First-principles data

PBEsol on HSE06 geometries gives Br substituting for O in monoclinic hafnium(IV) oxide (charge +2, spin 1/2, on the O site with 3 Hf at a mean 2.08 Å, about C1 symmetry, nucleus: O with 3 Hf at 2.12 to 2.30 Å and 1 Br at 2.34 Å, with the most spin) (remark: this charge is never the stable one) an isotropic ¹⁷O hyperfine coupling a of -29.1 MHz, an axial ¹⁷O hyperfine coupling b (A∥ = a + 2b) of -69.1 MHz, a quadrupole coupling eQVzz/h of ¹⁷O of -6.25 MHz and a net spin on the atom (in its Voronoi cell) of 0.437 electrons. RPBE//r2SCAN+rVV10 predicts that the etch step (*Si)3SiBr + Br(g) → (*Si)2SiBr2 + *Si• (Br• breaking the Si-Si back bond) on Br-terminated Si(111) with one Br per top-layer Si atom (1.15 nm² cell) (remark: not checked against measurements; the product isn't quite the equation's; without the halogen atom's spin-orbit coupling) has a reaction energy (from the separated reactants to the product, at the best site found) of 2.26 eV. r2SCAN predicts that F diffusion along the coincidence interface of Rh(111) with TiN(001) (matched at 16:11 surface cells, rotated by 4.3°, TiN strained by 2.4% and -0.8%) (remark: this method missed its lab check; an idealized interface) has an energy of the substitutional F above the most stable state of F there of 0.00 eV, an energy of the pair of substitutional F and a vacancy on Rh sites above the most stable state of F there of 0.57 eV and an energy of the interstitial F above the most stable state of F there of 1.31 eV. PBEsol on r2SCAN geometries predicts that Ta diffusing by the vacancy mechanism in trigonal Ni₂Al₃ [P3̄m1] (on Al's site, paired with a vacancy of Al) (remark: not checked against measurements) has a solute-vacancy binding energy (positive if they attract) of 0.33 eV. DD-RSH-CAM gives interstitial Cu in Zn2SnO4 [P4122] (remark: a lower state may be missing; the carriers may be the host's own; a charge may not be stable; this method missed its lab check) a highest stable charge of 3 e. r2SCAN-D4/SMD//B3LYP-D4 with 12 explicit outer waters gives the reaction [Bi(NO₃)(H₂O)₇]²⁺ + NO₃⁻ ⇌ [Bi(NO₃)₂(H₂O)₄]⁺ + 3 H₂O in aqueous solution (ligand, in any protonation state: nitrate) (remark: the same calculation in ωB97M-V/SMD missed its lab check; the method's mean absolute error on like measurements is 2.9 log units; a species often fell apart among outer waters; a structure keeps a stray imaginary mode) a log10 of the binding constant at 25 °C of 3.2. r2SCAN+rVV10 gives Cl/CoSi₂(111) (Si-Co-Si trilayer termination) at 12.8 Cl nm⁻², from the clean surface (1.10 nm² cell) (remark: a rebuilt layer, which a real surface needn't reach; from a provisional projection) a mean Cl-Si ICOHP (added Cl bonded to 1 Si) of -7.24 eV and a mean Cl-Si bond order ICOBI (added Cl bonded to 1 Si) of 0.88. LAK on r2SCAN geometries predicts that an O atom (bonded to 2 In and 2 Zn; 2.61 Å from the defect) at an O vacancy holding one H (charge +1; as H on metal; the missing O was bonded to 4 In; nearest metals In at 2.1 Å, In at 2.2 Å, In at 2.4 Å, In at 2.7 Å and Zn at 3.0 Å) in amorphous In-Ga-Zn-O (In:Ga:Zn = 2:1:3) (remark: such values missed their lab check; a learned potential made the glass) has a quadrupole coupling C_Q of ¹⁷O of 2.38 MHz. RPBE//rev-vdW-DF2 gives the elementary step CH₃OH* → CH₂OH* + H* on CO-covered Mo(110) with 12.5 preadsorbed CO per nm² (1.12 nm² cell) (remark: not checked against measurements) a reaction energy (each species adsorbed separately) of 0.95 eV. r2SCAN gives Al on Ti's site next to interstitial H in rutile TiO2 [P42/mnm] (charge 0, C1 symmetry, local vibrational mode: the 2nd highest of 2, a bend or wag of H across its bond to O) (remark: the perfect host has unstable modes in r2SCAN) an isotope shift of the harmonic wavenumber (¹⁸O in place of ¹⁶O at an O 0.98 Å from the defect's H) of -1.7 cm-1. rev-vdW-DF2 predicts that *Al(CH₃)₂ + *RuF₅ → *Al(CH₃)₂F + *RuF₄ on the mixed Al/Ru-terminated RuAl(110) surface (remark: this method missed its lab check) has an activation barrier from the separately adsorbed reactants of 0.20 eV. LAK on r2SCAN geometries gives a Ga atom (bonded to 4 O; 3.53 Å from the defect) at interstitial H (charge +1; as a hydroxyl; nearest metals Ga at 2.3 Å, Ga at 2.4 Å, In at 2.8 Å, Ga at 3.0 Å and Ga at 3.0 Å) in In-Ga-O in the amorphous phase (In:Ga at. ratio 1:2) (remark: such values missed their lab check; a learned potential made the glass; the sign means little, as η is near 1) a quadrupole coupling C_Q of ⁷¹Ga of 28.3 MHz.